Simulation summary

Within ωB97M-V//r²SCAN+rVV10 with a CCSD(T) cluster correction, the reaction O-H* + O-TiBr3* → (O)2TiBr2* + HBr (later ligand exchange; following O-H* + TiBr4 → O-TiBr3* + HBr; the grafted Ti is bonded to one O and one OH of the surface) on amorphous SiO2 with a surface OH concentration of 4.1 per nm² (surface cell area 1.45 nm²) (remark: r2SCAN+rVV10 missed its lab check on barriers; one patch of a glass that a learned potential made) is found to have an activation barrier of 0.71 eV and a reverse barrier (from the adsorbed products) of 0.53 eV.